Simulation summary

| Compound | Symmetry | Case | Functional | Work function φ [eV] |
|---|---|---|---|---|
| orthorhombic Sc₂Te | Pnma | (101) slab, terminated by Te over Sc and Te | r²SCAN | 3.18 |
| tetragonal SrPt₃P | P4/nmm | (100) slab, terminated by a half layer of SrPtP over 2 Pt | r²SCAN | 3.91 |
| orthorhombic Mn₂CoSn₃ | Cmmm | (110) slab, terminated by MnSn over Sn | r²SCAN | 4.27 |
| monoclinic ordered Sc₂Te₂.₅Se₀.₅ | C2/m | (100) slab, terminated by ScTe₂ over Sc₂TeSe | r²SCAN+rVV10 | 5.00 |
| Co5Ga6 | Immm | (011) surface, ending in Ga over Co and Ga | r²SCAN | 4.15 |
| Yb2Sn | P63/mmc | (10-10) surface, ending in YbSn over 2 Yb | r²SCAN | 3.60 |
| La4Au3Ge | Pmm2 | (011) surface, ending in half a plane of Au over Au, La, La and Au | r²SCAN | 3.35 |
| cubic Mg₁₃Al₁₄ | Im3̄m | (211) slab, terminated by MgAl (out of MgAl₃) over Al, Mg₂Al₂, 2 Al (out of MgAl₃) and 2 Mg | r²SCAN | 3.82 |
| rock-salt LaTe | Fm3̄m | (111) slab, terminated by Te over La | r²SCAN+rVV10 | 5.15 |
| hexagonal BaFe₂Al₉ | P6/mmm | (101̄0) slab, terminated by 2 Al over Fe | r²SCAN | 4.20 |
| orthorhombic Y₃ZrN₄ | Cmmm | (010) slab, terminated by YZrN₂ over N | r²SCAN | 1.97 |
| B2 VRu | Pm-3m | (111) surface, ending in V over Ru | r²SCAN | 3.93 |